r²SCAN on HSE06 geometries gives a gallium vacancy defect in GaP (spin-1/2 defect with charge -2 in a roughly C_3v configuration) a summed spin population Σρ(Ga) of 0.08 electrons and a summed spin population Σρ(P) of 0.92 electrons.

hybrid DFT (HSE06) gives interstitial titanium in GaN (charge q = +2, electron spin 1, symmetry ≈ C_3v) a summed spin population Σρ(Ga) of 0.18 electrons, a summed spin population Σρ(N) of 0.37 electrons and a summed spin population Σρ(Ti) of 1.45 electrons.